Relaxed structures from a DFT study of interstitial H near the interface of HfO2/SiO2 on Si(001)

They can include metastable forms and reference structures, such as a clean host or a free molecule. Learned potentials proposed many of the starting structures, and made any amorphous part.

A periodic cell (H5Hf33O130Si122, charge +1), relaxed in r2SCAN:
290
Lattice="10.8885 0 0 0 10.8885 0 1.0762 -0.3654 37.9438" pbc="T T T"
O 2.872 2.724 0.093
O 8.328 8.103 0.161
Si 4.043 3.856 0.292
Si 9.465 9.264 0.255
Si 1.616 1.73 0.427
Si 2.008 7.059 0.413
Si 4.11 9.388 0.412
Si 7.204 6.972 0.489
Si 7.51 1.798 0.56
Si 9.184 3.578 0.595
Si 2.84 0.05 1.616
Si 0.24 8.155 1.553
Si 8.487 0.019 1.701
Si 5.682 2.783 1.653
Si 3.035 5.457 1.727
Si 5.641 8.198 1.735
Si 0.111 2.769 1.841
Si 8.313 5.386 1.788
Si 4.278 1.383 2.978
Si 9.784 6.794 2.998
Si 1.536 9.538 3.002
Si 7.039 9.576 3.041
Si 1.561 4.158 3.073
Si 4.352 6.809 3.126
Si 9.789 1.297 3.18
Si 6.933 4.109 3.156
Si 5.637 0.031 4.382
Si 2.932 2.741 4.377
Si 8.356 2.708 4.433
Si 0.217 5.494 4.441
Si 2.918 8.192 4.385
Si 8.406 8.171 4.367
Si 0.259 -0.044 4.491
Si 5.651 5.471 4.533
Si 1.609 1.376 5.788
Si 6.988 1.368 5.779
Si 4.255 4.086 5.8
Si 9.736 4.093 5.773
Si 1.573 6.849 5.782
Si 7.061 6.841 5.804
Si 4.29 9.547 5.762
Si 9.738 9.503 5.792
Si 8.366 0.001 7.113
Si 0.217 2.733 7.132
Si 5.641 2.734 7.135
Si 2.914 5.476 7.134
Si 5.665 8.195 7.138
Si 2.955 0.021 7.158
Si 8.396 5.453 7.161
Si 0.209 8.164 7.161
Si 4.319 1.384 8.522
Si 9.72 1.365 8.476
Si 1.565 4.12 8.492
Si 7.002 4.087 8.497
Si 4.297 6.814 8.493
Si 9.748 6.812 8.536
Si 1.573 9.533 8.499
Si 7.031 9.552 8.504
Si 11.06 -0.017 9.831
Si 2.959 2.788 9.836
Si 5.697 0.03 9.869
Si 8.35 2.712 9.852
Si 11.101 5.448 9.885
Si 5.652 5.451 9.863
Si 2.953 8.184 9.858
Si 8.371 8.182 9.878
Si 1.566 1.384 11.075
Si 9.686 4.089 11.196
Si 1.587 6.825 11.22
Si 6.993 6.821 11.225
Si 4.356 9.541 11.199
Si 7.03 1.363 11.289
Si 4.32 4.109 11.275
Si 9.709 9.541 11.27
Si 2.97 0.09 12.406
Si 11.064 2.66 12.433
Si 2.967 5.519 12.607
Si 8.344 5.467 12.579
Si 5.683 8.188 12.634
Si 11.113 8.179 12.584
Si 8.332 -0.034 12.7
Si 5.681 2.733 12.661
Si 1.531 4.045 13.713
Si 1.672 9.613 13.753
Si 4.284 1.315 13.937
Si 9.791 1.33 13.93
Si 9.737 6.82 13.939
Si 7.018 4.125 14.032
Si 4.256 6.924 14.049
Si 7.003 9.488 14.16
Si 2.626 2.521 15.067
Si 10.943 5.187 15.079
Si 0.562 0.191 15.171
Si 8.735 2.975 15.19
Si 3.282 8.776 15.227
Si 5.096 10.404 15.249
Si 5.854 5.771 15.311
Si 8.241 7.852 15.464
O 1.572 1.397 15.624
O 9.851 4.088 15.691
O 7.062 6.769 15.775
H 0.849 5.814 16.159
O 3.061 3.346 16.402
O 8.18 2.195 16.518
O 11.199 10.252 16.572
H 5.371 -0.051 16.65
O 5.108 5.415 16.719
O 2.49 8.65 16.695
O 8.909 8.111 16.954
Si 1.284 9.362 17.538
Si 2.592 3.393 17.947
O 6.472 3.559 17.899
Si 7.858 2.728 18.008
O 10.027 5.921 17.984
O 1.066 3.982 18.076
Si 5.308 4.657 18.119
Si 9.786 7.512 18.189
O 11.224 8.252 18.237
O 9.22 3.482 18.514
O 2.686 1.906 18.556
O 3.822 4.222 18.641
Si 10.5 4.504 18.634
O 1.965 10.263 18.701
O 7.449 1.516 18.972
O 5.942 5.585 19.292
Si 2.071 0.773 19.507
O 9.004 7.742 19.629
O 0.572 1.302 19.879
O 6.674 10.083 19.981
O 10.728 4.762 20.209
Si 7.538 0.558 20.25
O 9.134 0.267 20.44
Si 6.38 5.196 20.8
O 2.934 0.602 20.864
Si 10.398 1.048 21.041
O 7.828 4.551 21.092
Si 9.198 8 21.218
Hf 6 8.806 21.296
O 5.282 4.16 21.436
O 6.369 6.667 21.512
O 7.082 1.221 21.647
O 10.357 8.972 21.59
O 3.252 5.771 21.66
Hf 9.722 4.48 21.808
O 10.033 2.429 21.895
O 4.149 8.246 21.901
O 7.852 8.57 22.048
O 9.332 6.593 22.084
O 1.548 7.711 22.147
O 2.839 3.159 22.166
Si 3.885 4.375 22.183
O 11.064 0.3 22.323
Si 3.01 7.196 22.366
O 5.401 10.281 22.57
Hf 3.139 1.048 22.768
O 11.29 4.826 23.143
Hf 0.693 9.25 23.113
Hf 7.581 6.639 23.316
O 2.586 9.973 23.288
Hf 6.575 0.857 23.523
O 4.895 1.962 23.577
O 1.593 1.829 23.742
O 3.84 4.607 23.846
O 6.468 5.011 23.821
Hf 10.435 1.557 23.933
O 8.407 1.992 24.007
O 8.857 4.872 23.952
O 3.338 7.213 24.046
O 5.879 7.617 24.042
Hf 4.44 9.198 24.111
Hf 1.845 3.843 24.163
Hf 10.424 6.042 24.721
O 11.454 7.843 24.654
O 10.63 10.622 24.725
O 8.721 7.457 24.783
O 6.219 10.152 24.887
Hf 7.506 3.614 25.005
Hf 5.041 5.932 24.97
O 3.716 0.346 25.067
O 10.992 3.086 25.252
O 6.574 1.677 25.544
O 1.371 5.493 25.465
Hf 4.536 2.209 25.707
O 2.711 3.032 25.906
O 5.587 4.021 25.938
Hf 2.144 7.336 25.987
O 3.709 8.78 26.023
O 6.691 6.284 26.33
O 3.75 6.028 26.493
O 8.608 9.773 26.521
O 9.783 6.003 26.605
Hf 6.828 -0.235 26.74
Hf 8.296 7.588 26.772
Hf 10.524 10.438 26.773
O 1.454 0.79 26.854
O 7.992 3.762 26.907
O 1.272 9.131 26.864
Hf 3.023 10.486 26.891
O 9.925 1.467 27.035
Hf 0.928 2.729 27.131
O 4.68 0.914 27.36
O 6.49 8.831 27.553
Hf 6.506 4.92 27.882
O 9.968 7.94 28.032
O 1.934 6.907 28.058
O 7.258 1.136 28.194
O 10.384 3.919 28.21
O 2.221 3.802 28.334
Hf 8.868 2.503 28.369
Hf 3.376 5.479 28.433
O 4.888 3.682 28.463
O 8.017 6.168 28.551
Hf 9.951 5.864 28.744
O 5.203 6.399 28.835
O 2.765 9.714 28.86
O 10.611 10.337 28.872
Hf 0.828 8.517 28.966
Hf 5.589 1.887 29.192
O 0.922 1.859 29.36
O 7.287 3.47 29.404
Hf 5.75 8.336 29.367
O 5.389 10.479 29.663
O 3.723 1.504 29.91
O 11.074 6.942 30.125
Hf 2.346 2.95 30.181
O 9.274 1.895 30.273
O 2.907 5.165 30.368
O 7.354 8.201 30.366
Hf 3.585 10.363 30.509
Hf 10.877 0.489 30.581
O 9.527 4.687 30.762
O 4.387 8.463 30.892
O 0.92 9.37 30.887
O 5.834 2.519 31.24
Hf 7.921 3.253 31.382
O 1.934 0.87 31.619
O 1.063 3.728 31.623
Si 7.685 8.407 31.931
Si 10.577 4.52 31.968
O 3.492 3.416 32.08
O 7.048 4.932 32.073
Hf 11.133 7.89 32.129
O 9.143 7.837 32.198
O 9.851 0.081 32.268
Hf 2.525 5.246 32.309
O 2.389 7.252 32.301
O 7.431 9.952 32.31
Si 4.824 2.627 32.515
O 7.795 1.716 32.617
O 11.271 5.822 32.638
O 3.233 9.862 32.703
O 6.465 7.594 32.753
Si 8.38 0.25 32.915
O 4.248 1.16 32.925
O 4.691 5.95 32.939
Hf 4.09 7.991 32.935
Si 2.748 0.494 32.996
O 9.775 3.594 33.069
Si 6.352 5.936 33.091
O 5.415 3.35 33.86
O 11.153 8.757 33.913
O 1.94 0.779 34.332
O 8.221 0.074 34.538
O 2.5 5.182 34.498
O 7.157 5.844 34.505
Si 9.954 3.443 34.732
O 3.428 7.646 34.814
H 2.875 4.39 34.937
O 11.492 2.891 35.075
O 8.753 2.516 35.243
O 9.232 7.471 35.225
O 3.406 2.697 35.313
O 9.614 4.922 35.273
Si 10.716 8.162 35.34
Si 5.1 2.821 35.386
O 6.154 1.575 35.518
Si 1.921 1.945 35.459
Si 8.457 6.067 35.474
Si 2.45 6.561 35.495
Si 7.778 1.246 35.559
O 11.802 6.982 35.639
O 5.422 3.833 36.616
O 10.812 9.214 36.594
O 1.886 1.247 36.907
O 2.839 5.92 36.92
O 7.842 5.999 36.97
O 8.128 0.792 37.053
H 5.821 9.588 37.133
H 10.733 3.636 37.204
O 4.098 7.885 37.878

A periodic cell (H5Hf33O130Si122, net moment 1 μB), relaxed in r2SCAN:
290
Lattice="10.8885 0 0 0 10.8885 0 1.0762 -0.3654 37.9438" pbc="T T T"
O 2.866 2.717 0.089
O 8.351 8.07 0.114
Si 4.038 3.846 0.288
Si 9.485 9.23 0.302
Si 1.612 1.722 0.426
Si 2.001 7.063 0.421
Si 4.108 9.368 0.417
Si 7.216 6.963 0.517
Si 7.527 1.803 0.596
Si 9.192 3.566 0.636
Si 2.837 0.039 1.609
Si 0.254 8.144 1.592
Si 8.497 0.006 1.707
Si 5.681 2.781 1.651
Si 3.036 5.452 1.715
Si 5.647 8.192 1.74
Si 8.315 5.379 1.809
Si 0.125 2.751 1.857
Si 4.279 1.374 2.971
Si 9.786 6.783 3.021
Si 1.547 9.54 3.019
Si 7.05 9.565 3.049
Si 1.573 4.15 3.076
Si 4.352 6.8 3.124
Si 9.799 1.281 3.192
Si 6.925 4.1 3.165
Si 5.642 0.026 4.372
Si 2.941 2.732 4.368
Si 8.355 2.696 4.41
Si 0.227 5.48 4.443
Si 2.925 8.184 4.374
Si 8.412 8.162 4.37
Si 5.649 5.469 4.528
Si 0.269 10.837 4.497
Si 1.62 1.373 5.786
Si 6.995 1.363 5.768
Si 4.26 4.077 5.794
Si 9.735 4.077 5.762
Si 1.582 6.844 5.775
Si 7.064 6.834 5.801
Si 4.296 9.538 5.752
Si 9.746 9.493 5.793
Si 2.964 0.014 7.144
Si 8.371 -0.003 7.096
Si 0.222 2.725 7.117
Si 5.65 2.726 7.119
Si 8.402 5.443 7.144
Si 2.92 5.469 7.119
Si 0.218 8.154 7.15
Si 5.67 8.19 7.124
Si 4.326 1.378 8.508
Si 9.724 1.359 8.462
Si 1.569 4.115 8.477
Si 7.008 4.079 8.482
Si 4.301 6.808 8.479
Si 9.752 6.803 8.521
Si 1.581 9.526 8.486
Si 7.037 9.546 8.489
Si 11.065 -0.023 9.811
Si 8.356 2.706 9.834
Si 2.963 2.783 9.816
Si 5.657 5.445 9.843
Si 2.96 8.178 9.842
Si 5.703 0.024 9.852
Si 11.106 5.442 9.869
Si 8.377 8.176 9.858
Si 1.571 1.379 11.057
Si 9.692 4.083 11.181
Si 1.593 6.82 11.205
Si 6.998 6.816 11.206
Si 4.362 9.535 11.184
Si 7.036 1.358 11.272
Si 4.324 4.104 11.255
Si 9.714 9.536 11.251
Si 2.975 0.086 12.387
Si 11.069 2.655 12.415
Si 5.685 2.729 12.641
Si 2.973 5.513 12.59
Si 8.349 5.463 12.558
Si 5.688 8.18 12.616
Si 11.117 8.175 12.566
Si 8.339 -0.039 12.682
Si 1.535 4.04 13.698
Si 1.675 9.609 13.737
Si 4.286 1.313 13.919
Si 9.794 1.327 13.916
Si 9.74 6.816 13.923
Si 7.022 4.123 14.012
Si 4.26 6.919 14.036
Si 7.008 9.483 14.142
Si 2.629 2.517 15.052
Si 10.944 5.182 15.061
Si 0.567 0.189 15.154
Si 8.737 2.975 15.173
Si 3.286 8.774 15.211
Si 5.1 10.401 15.229
Si 5.86 5.767 15.296
Si 8.244 7.848 15.448
O 1.577 1.392 15.616
O 9.853 4.085 15.685
O 7.066 6.765 15.771
H 0.845 5.807 16.147
O 3.061 3.338 16.395
O 8.176 2.203 16.508
H 5.373 -0.057 16.632
O 11.203 10.254 16.562
O 5.123 5.404 16.711
O 2.496 8.653 16.686
O 8.91 8.107 16.947
Si 1.288 9.364 17.524
Si 2.592 3.392 17.938
O 6.471 3.548 17.921
Si 7.862 2.724 18
O 10.029 5.924 17.988
O 1.068 3.983 18.076
Si 5.31 4.654 18.114
Si 9.789 7.516 18.18
O 11.227 8.255 18.229
O 9.222 3.48 18.51
O 2.683 1.908 18.559
O 3.822 4.221 18.633
Si 10.501 4.504 18.63
O 1.964 10.263 18.696
O 7.469 1.501 18.962
O 5.935 5.586 19.293
Si 2.067 0.772 19.504
O 9.011 7.75 19.626
O 0.566 1.295 19.879
O 6.671 10.082 19.983
Si 7.539 0.557 20.249
O 10.723 4.756 20.209
O 9.131 0.26 20.458
Si 6.376 5.195 20.8
O 2.928 0.603 20.865
Si 10.398 1.046 21.046
O 7.823 4.549 21.093
Si 9.196 8 21.218
Hf 5.996 8.805 21.297
O 5.278 4.161 21.442
O 6.364 6.665 21.515
O 7.075 1.227 21.641
O 10.353 8.97 21.605
O 3.25 5.772 21.671
Hf 9.719 4.481 21.808
O 10.033 2.429 21.898
O 4.145 8.247 21.907
O 7.848 8.569 22.046
O 9.325 6.592 22.082
O 2.836 3.162 22.17
Si 3.884 4.377 22.193
O 1.545 7.71 22.157
O 11.066 0.301 22.329
Si 3.008 7.197 22.377
O 5.406 10.278 22.572
Hf 3.132 1.051 22.77
O 11.284 4.829 23.146
Hf 0.691 9.252 23.122
Hf 7.574 6.639 23.32
O 2.585 9.974 23.289
Hf 6.576 0.862 23.521
O 4.894 1.961 23.571
O 1.588 1.832 23.744
O 6.461 5.015 23.832
Hf 10.431 1.561 23.939
O 3.838 4.606 23.855
O 8.404 1.997 24.006
O 8.851 4.878 23.956
O 5.875 7.619 24.049
O 3.336 7.214 24.055
Hf 4.438 9.203 24.117
Hf 1.839 3.845 24.171
Hf 10.421 6.049 24.724
O 11.453 7.848 24.665
O 10.629 10.625 24.728
O 8.715 7.463 24.784
O 6.213 10.159 24.892
Hf 7.5 3.619 25.012
Hf 5.032 5.936 24.988
O 3.71 0.35 25.068
O 10.988 3.088 25.258
O 6.571 1.686 25.54
O 1.367 5.497 25.468
Hf 4.529 2.214 25.7
O 2.706 3.032 25.907
O 5.581 4.026 25.949
Hf 2.146 7.334 26.006
O 3.707 8.785 26.028
O 6.684 6.297 26.338
O 3.749 6.036 26.516
O 8.601 9.783 26.519
O 9.777 6.013 26.607
Hf 6.816 -0.225 26.746
Hf 8.29 7.602 26.774
Hf 10.519 10.443 26.776
O 1.451 0.793 26.858
O 7.986 3.776 26.911
O 1.274 9.138 26.872
Hf 3.022 10.492 26.899
O 9.917 1.471 27.036
Hf 0.93 2.734 27.146
O 4.686 0.921 27.356
O 6.496 8.842 27.574
Hf 6.497 4.935 27.893
O 9.967 7.954 28.026
O 1.924 6.914 28.073
O 7.255 1.149 28.192
O 10.378 3.932 28.208
O 2.223 3.815 28.326
Hf 8.864 2.513 28.37
O 4.884 3.709 28.484
Hf 3.373 5.491 28.49
O 8.015 6.184 28.558
Hf 9.946 5.873 28.74
O 5.209 6.423 28.86
O 2.772 9.725 28.873
O 10.612 10.347 28.869
Hf 0.828 8.531 28.967
Hf 5.581 1.898 29.191
O 0.909 1.886 29.35
O 7.283 3.482 29.402
Hf 5.763 8.357 29.396
O 5.393 10.502 29.673
O 3.709 1.521 29.889
O 11.053 6.957 30.128
Hf 2.342 2.982 30.192
O 9.264 1.898 30.271
O 2.885 5.141 30.388
O 7.368 8.237 30.399
Hf 3.586 10.388 30.524
Hf 10.88 0.509 30.573
O 9.523 4.676 30.767
O 4.406 8.495 30.924
O 0.917 9.375 30.882
O 5.839 2.499 31.237
Hf 7.907 3.261 31.382
O 1.925 0.873 31.599
O 1.047 3.704 31.663
Si 10.566 4.515 31.978
Si 7.699 8.427 31.967
O 3.501 3.396 32.06
O 7.033 4.944 32.058
Hf 11.151 7.876 32.105
O 9.165 7.865 32.224
O 9.872 0.098 32.269
O 2.381 7.221 32.252
Hf 2.51 5.189 32.435
O 7.453 9.967 32.371
Si 4.821 2.601 32.513
O 7.812 1.733 32.625
O 11.233 5.827 32.642
O 3.168 9.848 32.714
O 6.498 7.598 32.786
Si 8.412 0.277 32.936
O 4.233 1.119 32.87
Hf 4.028 7.981 32.943
Si 2.714 0.493 32.995
O 4.702 5.973 32.98
O 9.759 3.625 33.105
Si 6.357 5.943 33.094
O 5.426 3.316 33.845
O 11.202 8.716 33.939
O 1.885 0.799 34.308
O 2.444 5.165 34.429
O 7.188 5.796 34.498
O 8.315 0.137 34.564
Si 9.984 3.458 34.758
O 3.296 7.659 34.825
O 11.502 2.903 35.091
O 9.191 7.492 35.228
O 3.474 2.537 35.31
O 8.738 2.611 35.288
O 9.719 4.995 35.298
Si 10.657 8.198 35.336
Si 5.102 2.803 35.385
Si 2.482 6.41 35.428
O 6.195 1.579 35.517
Si 1.95 1.952 35.463
H 11.087 5.97 35.526
Si 8.438 6.067 35.495
Si 7.812 1.288 35.588
O 11.654 6.792 35.582
O 5.422 3.823 36.61
O 10.903 9.144 36.617
O 1.863 1.25 36.909
O 2.732 5.942 36.934
O 7.849 5.977 36.985
O 8.176 0.81 37.066
H 5.825 9.572 37.14
H 10.734 3.623 37.237
O 4.112 7.857 37.852

A periodic cell (H5Hf33O130Si122, net moment 1 μB), relaxed in r2SCAN:
290
Lattice="10.8885 0 0 0 10.8885 0 1.0762 -0.3654 37.9438" pbc="T T T"
O 2.846 2.73 0.102
O 8.317 8.097 0.152
Si 4.028 3.851 0.3
Si 9.44 9.272 0.274
Si 1.602 1.725 0.445
Si 1.995 7.06 0.439
Si 4.098 9.379 0.433
Si 7.195 6.969 0.506
Si 7.502 1.79 0.597
Si 9.168 3.562 0.626
Si 2.828 0.046 1.629
Si 0.225 8.16 1.562
Si 8.475 0.012 1.732
Si 5.665 2.779 1.661
Si 3.028 5.453 1.738
Si 8.3 5.383 1.8
Si 5.631 8.19 1.751
Si 0.101 2.757 1.86
Si 4.266 1.379 2.989
Si 9.772 6.792 3.008
Si 1.522 9.536 3.015
Si 1.554 4.151 3.085
Si 4.341 6.804 3.142
Si 7.028 9.566 3.063
Si 9.782 1.288 3.205
Si 6.917 4.104 3.166
Si 5.625 0.026 4.388
Si 2.922 2.736 4.383
Si 8.342 2.704 4.428
Si 0.207 5.49 4.444
Si 2.905 8.188 4.384
Si 8.398 8.161 4.376
Si 5.64 5.468 4.539
Si 0.255 10.837 4.503
Si 1.604 1.372 5.797
Si 6.98 1.365 5.781
Si 4.246 4.079 5.805
Si 9.723 4.086 5.772
Si 1.564 6.845 5.783
Si 7.053 6.835 5.812
Si 4.277 9.54 5.764
Si 9.731 9.494 5.799
Si 8.357 -0.004 7.107
Si 0.207 2.728 7.126
Si 5.634 2.727 7.132
Si 2.905 5.471 7.129
Si 5.655 8.19 7.133
Si 2.947 0.016 7.158
Si 8.389 5.446 7.159
Si 0.202 8.156 7.16
Si 4.311 1.379 8.52
Si 9.71 1.36 8.471
Si 1.556 4.115 8.487
Si 6.994 4.08 8.494
Si 4.287 6.809 8.489
Si 9.739 6.805 8.533
Si 1.566 9.526 8.497
Si 7.023 9.546 8.499
Si 11.051 -0.022 9.821
Si 8.342 2.706 9.844
Si 2.95 2.784 9.826
Si 5.69 0.024 9.862
Si 5.643 5.445 9.853
Si 11.093 5.442 9.879
Si 2.946 8.178 9.851
Si 8.362 8.176 9.868
Si 1.558 1.379 11.066
Si 9.679 4.082 11.189
Si 1.58 6.82 11.214
Si 6.984 6.815 11.216
Si 4.349 9.534 11.193
Si 7.024 1.358 11.282
Si 4.312 4.103 11.265
Si 9.7 9.536 11.261
Si 2.962 0.085 12.395
Si 11.057 2.653 12.423
Si 5.672 2.728 12.65
Si 2.96 5.513 12.598
Si 8.335 5.461 12.567
Si 5.676 8.18 12.624
Si 11.104 8.174 12.574
Si 8.326 -0.04 12.691
Si 1.522 4.038 13.704
Si 1.664 9.607 13.745
Si 4.274 1.311 13.925
Si 9.783 1.324 13.922
Si 9.727 6.814 13.929
Si 7.009 4.12 14.022
Si 4.248 6.918 14.042
Si 6.996 9.481 14.151
Si 2.618 2.515 15.057
Si 10.932 5.18 15.067
Si 0.555 0.187 15.162
Si 8.726 2.97 15.179
Si 3.274 8.772 15.217
Si 5.087 10.399 15.236
Si 5.846 5.766 15.303
Si 8.232 7.845 15.454
O 1.565 1.391 15.621
O 9.84 4.083 15.69
O 7.053 6.763 15.776
H 0.834 5.806 16.152
O 3.053 3.336 16.398
O 8.171 2.192 16.513
H 5.36 -0.057 16.639
O 11.193 10.251 16.57
O 5.104 5.408 16.716
O 2.485 8.649 16.692
O 8.901 8.102 16.95
Si 1.278 9.36 17.531
Si 2.585 3.385 17.942
O 6.467 3.553 17.905
Si 7.852 2.721 18.003
O 10.022 5.916 17.988
O 1.06 3.975 18.079
Si 5.3 4.652 18.115
Si 9.78 7.508 18.183
O 11.217 8.249 18.233
O 9.213 3.474 18.513
O 2.679 1.9 18.558
O 3.815 4.214 18.637
Si 10.493 4.497 18.632
O 1.956 10.257 18.703
O 7.445 1.507 18.969
O 5.929 5.578 19.294
Si 2.065 0.767 19.51
O 8.999 7.738 19.627
O 0.566 1.296 19.883
O 6.668 10.074 19.978
Si 7.534 0.549 20.246
O 10.716 4.751 20.211
O 9.13 0.258 20.436
Si 6.368 5.187 20.801
O 2.927 0.598 20.868
Si 10.39 1.041 21.042
O 7.815 4.541 21.093
Si 9.188 7.99 21.217
Hf 5.989 8.798 21.292
O 5.27 4.152 21.44
O 6.357 6.656 21.515
O 7.081 1.21 21.644
O 10.345 8.963 21.597
O 3.241 5.762 21.67
Hf 9.71 4.471 21.809
O 10.022 2.421 21.895
O 4.137 8.238 21.898
O 7.84 8.56 22.045
O 9.319 6.584 22.083
O 2.827 3.153 22.171
Si 3.875 4.367 22.192
O 1.536 7.703 22.151
O 11.051 0.292 22.326
Si 3 7.19 22.371
O 5.403 10.266 22.567
Hf 3.13 1.044 22.776
O 11.275 4.818 23.146
Hf 0.682 9.245 23.117
Hf 7.567 6.631 23.319
O 2.576 9.966 23.285
Hf 6.574 0.849 23.522
O 4.896 1.954 23.565
O 1.578 1.823 23.745
O 6.453 5.004 23.829
Hf 10.422 1.551 23.937
O 3.832 4.595 23.855
O 8.397 1.991 24.008
O 8.842 4.867 23.955
O 3.327 7.207 24.049
O 5.868 7.609 24.046
Hf 4.429 9.196 24.114
Hf 1.832 3.836 24.17
Hf 10.41 6.037 24.724
O 11.44 7.839 24.657
O 10.623 10.617 24.729
O 8.706 7.453 24.784
O 6.203 10.146 24.891
Hf 7.489 3.607 25.012
Hf 5.029 5.928 24.98
O 3.702 0.341 25.061
O 10.977 3.081 25.256
O 6.562 1.676 25.542
O 1.358 5.49 25.465
Hf 4.516 2.206 25.693
O 2.691 3.031 25.916
O 5.571 4.02 25.954
Hf 2.129 7.334 25.995
O 3.698 8.773 26.026
O 6.677 6.284 26.336
O 3.734 6.027 26.5
O 8.593 9.775 26.519
O 9.771 6.001 26.607
Hf 6.8 -0.236 26.743
Hf 8.281 7.593 26.774
Hf 10.509 10.431 26.776
O 1.443 0.787 26.863
O 7.978 3.761 26.912
O 1.261 9.13 26.868
Hf 3.016 10.484 26.893
O 9.913 1.463 27.039
Hf 0.915 2.724 27.138
O 4.682 0.917 27.358
O 6.495 8.821 27.564
Hf 6.494 4.92 27.892
O 9.957 7.943 28.026
O 1.916 6.905 28.061
O 7.25 1.135 28.195
O 10.369 3.918 28.214
O 2.204 3.807 28.336
Hf 8.855 2.5 28.373
Hf 3.37 5.479 28.442
O 4.866 3.711 28.501
O 8.006 6.169 28.559
Hf 9.939 5.863 28.741
O 5.191 6.412 28.844
O 2.753 9.712 28.869
O 10.6 10.334 28.873
Hf 11.704 8.514 28.972
Hf 5.575 1.884 29.183
O 0.904 1.865 29.364
O 7.275 3.469 29.407
Hf 5.743 8.344 29.376
O 5.378 10.486 29.662
O 3.705 1.503 29.896
O 11.047 6.942 30.126
Hf 2.336 2.955 30.18
O 9.257 1.885 30.276
O 2.87 5.181 30.37
O 7.341 8.205 30.385
Hf 3.572 10.369 30.516
Hf 10.865 0.484 30.58
O 9.521 4.664 30.779
O 4.387 8.479 30.909
O 0.903 9.363 30.891
O 5.838 2.483 31.241
Hf 7.908 3.24 31.387
O 1.918 0.862 31.61
O 1.072 3.717 31.648
Si 10.581 4.509 31.977
Si 7.667 8.398 31.953
O 3.511 3.42 32.051
O 7.021 4.919 32.076
Hf 11.117 7.885 32.141
O 9.126 7.826 32.215
O 9.841 0.059 32.261
Hf 2.547 5.247 32.322
O 2.385 7.254 32.285
O 7.416 9.942 32.344
Si 4.823 2.612 32.514
O 7.81 1.712 32.637
O 11.265 5.821 32.631
O 3.196 9.856 32.723
O 6.442 7.576 32.763
Si 8.381 0.239 32.932
O 4.22 1.147 32.901
Hf 4.069 7.996 32.944
Si 2.716 0.493 32.999
O 4.661 5.935 32.961
O 9.801 3.589 33.097
Si 6.33 5.916 33.106
O 5.424 3.331 33.85
O 11.143 8.739 33.929
O 1.878 0.797 34.314
O 2.37 5.212 34.512
O 7.152 5.825 34.51
O 8.257 0.06 34.554
Si 9.994 3.456 34.756
O 3.405 7.617 34.814
H 1.774 4.523 34.869
O 11.6 3.01 35.081
O 9.21 7.473 35.227
O 3.483 2.55 35.318
O 8.861 2.466 35.278
O 9.616 4.928 35.286
Si 5.125 2.807 35.389
Si 10.686 8.182 35.369
O 6.223 1.593 35.508
Si 1.974 1.933 35.475
Si 8.445 6.067 35.49
Si 2.414 6.574 35.533
Si 7.83 1.231 35.585
O 11.775 7.024 35.723
O 5.426 3.817 36.624
O 10.759 9.252 36.606
O 1.863 1.24 36.917
O 2.812 5.921 36.944
O 7.83 5.995 36.981
O 8.146 0.77 37.081
H 10.711 3.607 37.225
H 5.812 9.579 37.154
O 4.087 7.88 37.882
